CuHg2 (space group P4/mmm) by r²SCAN+rVV10 → density 12.86 g/cc, decomposition energy ΔEd (compound minus competing phases) 83 meV atom⁻¹, energy of cohesion 1.79 eV per atom, total DOS at the Fermi energy 0.34 per eV per atom
Ta2B3Se (space group P-3m1) by vdW-DF3-opt2 → cell volume per atom 12 Å³ per atom
MgCuSb (space group F-43m) by r²SCAN+rVV10 (remark: without LO-TO splitting) → ω_max(Γ) 246 cm⁻¹
ilmenite-type ZnGeO3 by HSE06 hybrid DFT → calculated band gap 4.1 eV
LiDyTi2O6 (space group Pmn21) by r2SCAN meta-GGA → max. k_t² 21.1 %, largest d33 over all crystal orientations 36.4 pC/N, maximum longitudinal piezoelectric stress coefficient 4.32 C/m², maximum e31,f 4.07 C/m², g33,max 68.4 mV m/N, maximum energy harvesting figure of merit e31,f²/ε 31.8 GPa
Sn2(BF4)F3 (space group C2/c) by r2SCAN meta-GGA (remark: with a line 86% as strong at 164 cm⁻¹) → phonon frequency ω of the strongest Raman-active mode with 120 < ω < 400 cm⁻¹ 254 cm⁻¹
Li5NiCuSi2 (space group P3m1) by r2SCAN meta-GGA → magnetization M 0.0 μB/atom
Sr2(CO3)(SeO3) (space group P21/m) by DFT (PBEsol) → ΔHf -2.1 eV per atom
NaBa2Mg2Sb2As (space group P63/mmc) by r2SCAN meta-GGA → calculated direct gap Eg^dir 1.63 eV
SrCd2Sb2 (space group P-3m1) by r2SCAN meta-GGA → calculated direct gap Eg^dir 0.40 eV
SrMgBe2H8 (space group P-3) by the Bethe-Salpeter equation (on r²SCAN's bands) → BSE-calculated electron–hole binding energy of the lowest-lying spin-singlet exciton 0.938 eV, energy of the first bright exciton relative to the lowest singlet exciton 0.000 meV, total oscillator strength density of the lowest-lying bright exciton 1.44 per nm³, first bright exciton's oscillator strength in its most strongly absorbed polarisation 2.2 per nm³, exciton singlet–triplet splitting 300.5 meV
Tl9Te7 (space group I4/m) by r²SCAN+rVV10 → ΔHf -0.3 eV per atom
CsInSe2 (space group I-42d) by r²SCAN+rVV10 → ΔHf -1.1 eV per atom
CuZn3GaS5 (space group C2221) by r2SCAN meta-GGA → ΔHf -0.9 eV per atom
HfMo2 (space group P63/mmc) by r²SCAN, for the best-conducting or the mean polarisation → energy of the first plasmon for the polarisation of highest conductivity or averaged over polarisations 22.55 eV
Nd3Gd(BO3)4 (space group P1) by r2SCAN meta-GGA → cell volume per atom 12 Å³ per atom